Computed values

At the EV93 level, the (001) surface of Mg2Si in Pnma (8.0 Å film) shows a density of states within about 0.2 eV of the Fermi level of 0.179 states/eV per atom. According to HSE, the Cu8Fe(100) surface in I4/mmm (7.6 Å thick film) (remark: not the ground state) has a density of states within about 0.2 eV of the Fermi level of 0.343 states/eV per atom and a largest spin moment on one atom of 3.471 μB. At the PET-OMAD-S (machine-learned potential) level, the CoB(110) surface in I4_1/amd (4.1 Å thick film) shows a surface energy of 2.41 J/m2. According to HSE, a neutral Pd vacancy defect in PdMoHf2 in Fm-3m (32-atom host supercell) has a density of states within about 0.4 eV of the Fermi level of 0.428 states/eV per atom. At the DSH level, a neutral Ta vacancy defect in VTaO5 in Pmc2_1 (28-atom host supercell) (remark: doubtful) shows a theoretical widest gap near the Fermi level of 1.324 eV. At the GGA-PBEsol level, Ni2SrP2 in I4/mmm shows a volume of 15.9 Å³/atom. At the HSE level, GaIn2Ba in Amm2 (remark: doubtful: it includes the strain energy of another functional's geometry) shows a formation energy of -0.39 eV/atom. At the HISS level, Hf substituting for Nb (site 3 of 3) in Nb5V in C2/m (1 in 20) (remark: doubtful: it relaxed to a cell whose proportions differ from the given one's by over 8%) shows a density of states within about 0.4 eV of the Fermi level of 1.002 states/eV per atom. According to GGA-PBEsol, a neutral Ga vacancy defect (site 5 of 5) in Ga7PdY2 in P-4m2 (30-atom host supercell, chemical potentials taken from the elemental phases) (remark: doubtful: a label or description may not fit the structure that was computed) has a formation energy of -0.12 eV. According to r²SCAN, Ga substituting for Al (site 5 of 5) in CoPtNi3Al5 in P4mm (1 in 20) has a substitution energy of 0.63 eV. At the r2SCAN+rVV10 level, neutral antisite Pt on the Ni sublattice (14-fold site) in Al5Ni2Pt2Ru in P4mm (40-atom host supercell, chemical potentials taken from the elemental phases) shows a formation energy of -0.78 eV. According to HSE, a substitutional In impurity at the Y site in YB4 in P4/mbm (1-in-8 replacement) has a density of states within about 0.4 eV of the Fermi level of 0.106 states/eV per atom. According to GGA-PBEsol, the Co2RhIr(100) surface in I-4m2 (5.4 Å thick film) has a magnetic moment of 0.94 μB/atom. According to r2SCAN+rVV10, the CrWV3(001) surface in C2/m (17.5 Å thick film) has a work function of 3.88 eV. According to LDA, the Cd2SSe(11-20) surface in P3m1 (4.2 Å thick film) has a theoretical smallest direct gap of 2.260 eV. At the r²SCAN level, InSc3N4 in C2/c shows an electron effective mass of 0.43 m_e. According to MACE-MPA-0 (machine-learned potential), Zn2Ge2Sb3As in C2 has a formation energy of -0.03 eV/atom. At the HSE level, RbLiSnBr5Cl in P1 shows a mean distance from Br to its 2 nearest neighbours of 2.688 Å. According to MS0, a substitutional Ir impurity at the Ta site in 211 MAX phase AlTa2C (1-in-16 replacement) has a density of states within about 0.4 eV of the Fermi level of 0.347 states/eV per atom. At the r²SCAN level, a substitutional H impurity at the O site (2-fold site) in Ba3As2O8 in R-3m (1-in-16 replacement) shows a lattice constant a of 5.800 Å, a lattice constant c of 21.33 Å, a mean distance from the doped site to its nearest neighbour of 1.955 Å and a change in volume per atom of 0.259 %. At the HSE level, the ZrMg2O4(010) surface in C2/m (5.0 Å thick film) shows a mean distance to the nearest neighbour of 1.922 Å, a distance between the film's outermost nuclei of 3.638 Å and a shortest distance between two atoms of 1.866 Å. At the PET-OMAD-S (machine-learned potential) level, Cd6S5Se in C222 shows a shear modulus (Hill average) of 15.95 GPa, a Young's modulus (Hill average) of 43.90 GPa, a highest zone-centre vibration of the computed cell of 281.4 cm⁻¹, a Poisson's ratio (Hill average) of 0.376, a longitudinal speed of sound in a polycrystal of 4.006 km/s and a transverse speed of sound in a polycrystal of 1.786 km/s. According to GGA-PBEsol, a sheet of SnTiO3 has a lattice constant a of 5.074 Å and a height between the outermost atoms of 4.363 Å. According to GW (G0W0 from r2SCAN), a substitutional Bi impurity at the Sb site (site 1 of 5) in Al2Ga5As2Sb5 in P1 (1-in-10 replacement) has a theoretical widest gap near the Fermi level of 0.789 eV and a theoretical gap between filled and empty levels of 0.789 eV.